First-principles data

Within HSE06+D3(BJ), a V_O–2H complex near the a-Al2O3/monolayer WSe2 interface (1.7 angstroms inside the Al2O3 (amorphous) from interface 1) (remark: one site in one model; one charge is only metastable; the passivant doesn't stay bonded at the defect; a nearby site is lower; a lower state of another sort isn't counted; includes a wider rearrangement of the stack; an unsure charge correction; this method missed its lab check) is found to have a thermodynamic charge transition level ε(+4/+2) relative to the valence band maximum of monolayer WSe2 of -0.25 eV. Within r2SCAN+rVV10, V_W in the near-interface region of amorphous HfO2 on a WSe2 monolayer (3.2 Å into monolayer WSe2 from interface 2, site bonded to 6 Se) (remark: one site in one model; one charge is only metastable; the same calculation in HSE06 missed its lab check) is found to have a thermodynamic charge transition level ε(+1/0) relative to the valence band maximum of monolayer WSe2 of -0.23 eV.